Calculated properties

Formula, Symmetry, Case, Functional, Remark, Result, measured
LaFeS3 (lanthanum iron sulfide), "Pm-3m, cubic", -, SevenNet-l3i5 (machine-learned potential), -, longitudinal acoustic velocity (polycrystalline average) 5.225 km s⁻¹; transverse acoustic velocity v_T in polycrystalline form 2.296 km s⁻¹; Debye temperature Θ_D from the average sound velocity 291.5 K, -
F2FeO2V, "Pmc2_1, orthorhombic", -, PBE+U, -, length of lattice vector a 3.119 angstrom; b 6.664 angstrom; unit-cell edge length c 6.631 angstrom, -
CaCdBr4 (calcium cadmium bromide), "P2/m, monoclinic", -, PBE+D3(BJ), -, theoretical density 4.294 g cm⁻³; average distance from each atom to its closest neighbor 2.823 angstrom; length of lattice vector a 6.302 angstrom; b 4.098 angstrom; unit-cell edge length c 7.070 angstrom; lattice parameter β (conventional cell) 90.35 °, -
Hf3NbN4 (hafnium niobium nitride), "R-3m, rhombohedral", "(0001)-plane biaxial strain: -3%, cell clamped out of plane", PET-OMAD-S (machine-learned potential), -, strain energy per atom 38.71 meV per atom; avg. in-plane stress (+ = tension) -20.76 GPa, -
SeTeW, "P6_3mc, hexagonal", -, SevenNet-0+D3(BJ) (machine-learned potential), -, cell volume per atom 22.5 A^3/atom, -
Al2As6In5P, "Imm2, orthorhombic", -, PET-OMat-S+D3(BJ) (machine-learned potential), -, cell volume per atom 26.3 A^3/atom, -
CN2Ti4, "I4/mmm, tetragonal", -, LAK, doubtful: it includes the strain energy of another functional's geometry, formation energy from the elements -1.36 eV atom⁻¹, -
CoCuAl2, Fm-3m, -, GGA-PBEsol, -, density of states within about 0.2 eV of the Fermi energy 0.512 states/eV per atom; average electron speed at the Fermi level 5.577 10⁵ m/s, -
W2MoHfSi5 (tungsten molybdenum hafnium silicide), "Cm, monoclinic", -, PET-MAD-S 1.6 (machine-learned potential), -, formation energy from the elements -0.22 eV atom⁻¹, -
CN2Zr3, "P-3m1, trigonal", under biaxial strain of +1% in the (0001) plane, GGA-PBE, -, density of states within about 0.2 eV of the Fermi energy 0.300 states/eV per atom, -
YSc4GaN6, C2, -, revPBE, -, harmonic mean of the directional hole effective masses 0.399 mₑ, -
NbWO4, Cmmm, -0.8% uniaxial strain along [100], r²SCAN, -, cell volume per atom 11.3 A^3/atom, -
gallium nitride, -, -, LDA, -, Debye temperature Θ_D from the average sound velocity 615.9 K, Debye temperature 600 K (wurtzite)
ZnLu2O4 (zinc lutetium oxide), "I4/mmm, tetragonal", -, GGA-PBEsol, -, electron effective mass m* 0.33 mₑ, -
Sn2SSe, -, "sheet, +0.8% uniaxial strain in its plane, at right angles to a shortest lattice vector", HSE06@PBE, -, valence band maximum below the vacuum level 4.66 eV, -
In3GaN4 (indium gallium nitride), "Pm, monoclinic", uniaxial [010] strain of +2%, MACE-MPA-0 (machine-learned potential), -, cell volume per atom 15.1 A^3/atom, -
Ge2Te5Ti2, "P-3m1, trigonal", "+2% strain along the [11-20] axis, no transverse cell relaxation", rev-vdW-DF2, -, calculated band gap E_g 0.00 eV, -
PbSnS2 (lead tin sulfide), "Cm, monoclinic", -, vdW-DF-cx, doubtful, total energy with respect to the C2/m structure 0.02 meV per atom, -
Sc3Al2N5, R-3m, "+2.4% biaxial strain in the (0001) plane, other dimensions held", GGA-PBEsol, -, calculated lowest direct bandgap 1.617 eV, -
Rh3Si2, P-3m1, +1% biaxial strain in the (0001) plane, WC, -, density of states within about 0.2 eV of the Fermi energy 0.242 states/eV per atom, -
SbScSeTe2, -, "2D form, ε_biax = +2.4% in plane", GGA-PBEsol, doubtful, valence band maximum below the vacuum level 5.83 eV, -
zinc tungstate, -, 2D form, GGA-PBEsol, -, length of lattice vector a 4.772 angstrom; b 4.795 angstrom; average distance from each atom to its closest neighbor 1.853 angstrom; distance between the outermost atomic planes 4.433 angstrom; distance from zinc to the closest atom in its first coordination shell 1.946 angstrom; longest Zn bond length in the first coordination shell 1.983 angstrom, -
K, Im-3m, -, rev-vdW-DF2, -, density of states within about 0.2 eV of the Fermi energy 0.730 states/eV per atom; average electron speed at the Fermi level 8.485 10⁵ m/s; G_Hill 1.23 GPa; Young's modulus (Voigt–Reuss–Hill average) 3.36 GPa; C11 4.66 GPa; C12 4.00 GPa, "shear modulus 1.3 GPa (bcc), Young's modulus 3.53 GPa (bcc), C11 3.7 GPa (cubic, single crystal, 295 K), C12 3.153 GPa (single crystal)"
CoTe, P63/mmc, -, GGA-PBEsol, doubtful, density of states within about 0.2 eV of the Fermi energy 0.921 states/eV per atom; average electron speed at the Fermi level 3.021 10⁵ m/s, -